Simulation summary

With DFT (PBEsol), we obtain for the (101) surface of Fe2Co4CGe2 (I4/mmm) (16.5 Å film) a nearest-neighbor distance averaged over all atoms of 1.981 Å, a separation of the film's two opposite outermost atomic planes of 14.79 Å and a minimum distance between any two atoms of 1.829 Å.
With DFT (PBEsol), we obtain for a (100) film of FeGe2 (roughly 9 Å in thickness, outermost Ge sites occupied by Pb) a nearest-neighbor distance averaged over all atoms of 2.480 Å, a thickness d from the bottommost to the topmost atom of 8.774 Å and a nearest-neighbour distance from a substitution site to the rest of the slab of 2.701 Å.
With r2SCAN+D3(BJ), we obtain for a sheet of Ni3GaTe2 (P63/mmc) (number of layers: 2) a nearest-neighbor distance averaged over all atoms of 2.444 Å, a thickness d from the bottommost to the topmost atom of 13.05 Å and a mean interlayer distance of 8.049 Å.
With DFT (r2SCAN), we obtain for TiW2 (001) (I4/mmm) (14.2-Å-thick slab) a nearest-neighbor distance averaged over all atoms of 2.659 Å, a separation of the film's two opposite outermost atomic planes of 12.20 Å and a minimum distance between any two atoms of 2.614 Å.
Calculations on the (110) surface of NbMo2 (I4/mmm) (13.4 Å film) with DFT (r2SCAN) yield a nearest-neighbor distance averaged over all atoms of 2.689 Å, a separation of the film's two opposite outermost atomic planes of 11.29 Å and a minimum distance between any two atoms of 2.626 Å.
With hybrid DFT (HSE06), we obtain for the (11-20) surface of CsCdBiBr6 (P312) (3.6 Å film) a nearest-neighbor distance averaged over all atoms of 2.757 Å, a separation of the film's two opposite outermost atomic planes of 3.641 Å and a minimum distance between any two atoms of 2.526 Å.
Calculations on MgPd2Cu (110) (Fm-3m) (6.4-Å-thick slab) with DFT (r2SCAN) yield a nearest-neighbor distance averaged over all atoms of 2.596 Å, a separation of the film's two opposite outermost atomic planes of 4.545 Å and a minimum distance between any two atoms of 2.552 Å.
With DFT (r2SCAN), we obtain for PtPd2Ag6 (100) (C2/m) (4.2-Å-thick slab) a nearest-neighbor distance averaged over all atoms of 2.755 Å, a separation of the film's two opposite outermost atomic planes of 2.781 Å and a minimum distance between any two atoms of 2.618 Å.
Calculations on a (001) film of Au4Cu2Zn3 (roughly 12 angstroms thick, using the ordered phase's crystallographic axes, outermost gold atoms replaced by cadmium) with DFT (PBEsol) yield a nearest-neighbor distance averaged over all atoms of 2.608 Å, a thickness d from the bottommost to the topmost atom of 10.16 Å and a nearest-neighbour distance from a substitution site to the rest of the slab of 2.705 Å.
Calculations on Y2Pt3Cu (10-10) (P63/mmc) (4.7-Å-thick slab) with DFT (r2SCAN) yield a nearest-neighbor distance averaged over all atoms of 2.715 Å, a separation of the film's two opposite outermost atomic planes of 3.617 Å and a minimum distance between any two atoms of 2.552 Å.
With DFT (r2SCAN), we obtain for the (100) surface of Pd8As2P (C2/m) (20.2 Å film) a nearest-neighbor distance averaged over all atoms of 2.428 Å, a separation of the film's two opposite outermost atomic planes of 19.14 Å and a minimum distance between any two atoms of 2.243 Å.
With DFT (PBEsol), we obtain for a (110) film of BaGa2Al4 (about 9 Å thick (on the ordered crystal's own axes), with Ge for the outermost Ga) a nearest-neighbor distance averaged over all atoms of 2.693 Å, a thickness d from the bottommost to the topmost atom of 7.404 Å and a nearest-neighbour distance from a substitution site to the rest of the slab of 2.523 Å.
With hybrid DFT (HSE06), we obtain for CdZn2O3 (100) (I-4m2) (5.0-Å-thick slab) a nearest-neighbor distance averaged over all atoms of 1.948 Å, a separation of the film's two opposite outermost atomic planes of 3.364 Å and a minimum distance between any two atoms of 1.867 Å.
Calculations on the (100) surface of Co3Ni (Pmmn) (6.0 Å film) with DFT (PBEsol) yield a nearest-neighbor distance averaged over all atoms of 2.397 Å, a separation of the film's two opposite outermost atomic planes of 3.967 Å and a minimum distance between any two atoms of 2.389 Å.
With DFT (r2SCAN), we obtain for the (100) surface of CuInSn (P4/nmm) (11.2 Å film) a nearest-neighbor distance averaged over all atoms of 2.699 Å, a separation of the film's two opposite outermost atomic planes of 9.303 Å and a minimum distance between any two atoms of 2.604 Å.
With DFT (r2SCAN), we obtain for the (10-10) surface of W3Mo3Al2 (R32) (4.0 Å film) a nearest-neighbor distance averaged over all atoms of 2.515 Å, a separation of the film's two opposite outermost atomic planes of 2.665 Å and a minimum distance between any two atoms of 2.414 Å.
With DFT (r2SCAN), we obtain for La2Ni2Ag (101) (P4/mbm) (10.1-Å-thick slab) a nearest-neighbor distance averaged over all atoms of 2.599 Å, a separation of the film's two opposite outermost atomic planes of 9.453 Å and a minimum distance between any two atoms of 2.369 Å.
With hybrid DFT (HSE06), we obtain for Gd2S3-type Y2O3 (001) (19.2-Å-thick slab) a nearest-neighbor distance averaged over all atoms of 2.212 Å, a separation of the film's two opposite outermost atomic planes of 18.03 Å and a minimum distance between any two atoms of 2.070 Å.
With DFT (r2SCAN), we obtain for TiW3 (110) (Fm-3m) (4.4-Å-thick slab) a nearest-neighbor distance averaged over all atoms of 2.592 Å, a separation of the film's two opposite outermost atomic planes of 2.411 Å and a minimum distance between any two atoms of 2.561 Å.
With DFT (PBEsol), we obtain for a (110) film of Ba2SrZn (roughly 8 Å in thickness, outermost Ba sites occupied by La) a nearest-neighbor distance averaged over all atoms of 3.227 Å, a thickness d from the bottommost to the topmost atom of 5.663 Å and a nearest-neighbour distance from a substitution site to the rest of the slab of 3.053 Å.
With DFT (r2SCAN), we obtain for Pd3CuZn (001) (Cmcm) (4.0-Å-thick slab) a nearest-neighbor distance averaged over all atoms of 2.536 Å, a separation of the film's two opposite outermost atomic planes of 2.098 Å and a minimum distance between any two atoms of 2.525 Å.
With DFT (r2SCAN), we obtain for CaY3 (0001) (P63/mmc) (11.4-Å-thick slab) a nearest-neighbor distance averaged over all atoms of 3.563 Å, a separation of the film's two opposite outermost atomic planes of 8.953 Å and a minimum distance between any two atoms of 3.535 Å.
Calculations on BaWO4 (001) (P21/m) (21.8-Å-thick slab) with hybrid DFT (HSE06) yield a nearest-neighbor distance averaged over all atoms of 1.966 Å, a separation of the film's two opposite outermost atomic planes of 20.00 Å and a minimum distance between any two atoms of 1.773 Å.
With DFT (r2SCAN), we obtain for AuSn (100) (Pnma) (8.7-Å-thick slab) a nearest-neighbor distance averaged over all atoms of 2.768 Å, a separation of the film's two opposite outermost atomic planes of 6.849 Å and a minimum distance between any two atoms of 2.764 Å.
Calculations on Hf4CoAg (101) (P4/mmm) (9.1-Å-thick slab) with DFT (PBEsol) yield a nearest-neighbor distance averaged over all atoms of 2.755 Å, a separation of the film's two opposite outermost atomic planes of 8.007 Å and a minimum distance between any two atoms of 2.434 Å.
With DFT (r2SCAN), we obtain for MgYNi2Ga2 (10-10) (P-3m1) (10.8-Å-thick slab) a nearest-neighbor distance averaged over all atoms of 2.514 Å, a separation of the film's two opposite outermost atomic planes of 9.645 Å and a minimum distance between any two atoms of 2.294 Å.
Calculations on Ho2CF2 (11-20) (P-3m1) (7.2-Å-thick slab) with DFT (PBEsol) yield a nearest-neighbor distance averaged over all atoms of 2.247 Å, a separation of the film's two opposite outermost atomic planes of 5.533 Å and a minimum distance between any two atoms of 2.185 Å.
With DFT (r2SCAN), we obtain for VWCr2 (110) (Fm-3m) (6.2-Å-thick slab) a nearest-neighbor distance averaged over all atoms of 2.513 Å, a separation of the film's two opposite outermost atomic planes of 4.102 Å and a minimum distance between any two atoms of 2.499 Å.
Calculations on NaBeP (100) (P4/nmm) (9.4-Å-thick slab) with hybrid DFT (HSE06) yield a nearest-neighbor distance averaged over all atoms of 2.395 Å, a separation of the film's two opposite outermost atomic planes of 7.874 Å and a minimum distance between any two atoms of 2.120 Å.
Calculations on the (100) surface of HgS (Pmn21) (9.6 Å film) with DFT (r2SCAN) yield a nearest-neighbor distance averaged over all atoms of 2.512 Å, a separation of the film's two opposite outermost atomic planes of 8.449 Å and a minimum distance between any two atoms of 2.489 Å.
Calculations on SrMgAg5 (100) (I-4m2) (10.8-Å-thick slab) with DFT (r2SCAN) yield a nearest-neighbor distance averaged over all atoms of 2.823 Å, a separation of the film's two opposite outermost atomic planes of 9.864 Å and a minimum distance between any two atoms of 2.727 Å.
Calculations on the (010) surface of MnNi5 (Cmmm) (15.7 Å film) with DFT (PBEsol) yield a nearest-neighbor distance averaged over all atoms of 2.433 Å, a separation of the film's two opposite outermost atomic planes of 13.83 Å and a minimum distance between any two atoms of 2.404 Å.